Computed values

| crystal | symmetry | system | method | remark | highest Γ-point phonon frequency [1/cm] |
|---|---|---|---|---|---|
| monoclinic fergusonite lutetium niobate | - | +1.6% uniaxial strain along [100] | PBEsol | without LO-TO splitting | 791 |
| Ga5NAs4 | I-4m2 | - | GFN1-xTB (tight binding) | without LO-TO splitting | 354 |